Calculated properties

Compound, Space group, Case, Method, Result
(110) Ti2NbIn surface, P4/mmm, 4.7 Å thin film, MS1, workfunction 4.4 eV
YSc2Al6, P6/mmm, -, PET-OMat-S (machine-learned potential), minimum optical phonon frequency ω_min at the Γ point (imaginary modes negative) 139.8 1/cm
TaCo6Al, P4/mmm, -, SevenNet-0 (machine-learned potential), volume 12 Å³ per atom
FeRh2Co, I-4m2, -, optPBE-vdW, density of electronic states g(E) within roughly 0.4 eV on either side of the Fermi level 1.414 states/eV per atom; spin polarization ratio near the Fermi energy 3.41 %; max. atomic spin moment ms 2.517 μ_B